Calculations on a substitutional Cl impurity at the O site (Cl_O) in Ba1 Hf1 O8 P2 [C2/m, monoclinic] (Wyckoff 4i, at 0.31 0 0.9 in direct coordinates) with r²SCAN with HSE06 band edges yield a zero-phonon energy for hole capture at a centre of charge -1 of 3.91 eV, a reorganisation energy λ for hole capture by a centre of charge -1 of 2.06 eV, a mean phonon energy ħω for hole capture at q = -1 of 57 meV, a Huang–Rhys factor S (lower bound, hole capture, q = -1) of 35.9, a classical activation barrier to radiationless hole capture at a centre of charge -1 of 0.42 eV and an Eem (radiative h⁺ capture, initial charge -1) of 1.85 eV.

With r²SCAN with HSE06 band edges, we obtain for W vacancy in WO3 [Pbcn] (remark: further charges may be stable) a zero-phonon energy for hole capture at a centre of charge -1 of 1.45 eV, a reorganisation energy λ for hole capture by a centre of charge -1 of 0.93 eV, a mean phonon energy ħω for hole capture at q = -1 of 51 meV and a classical activation barrier to radiationless hole capture at a centre of charge -1 of 0.07 eV.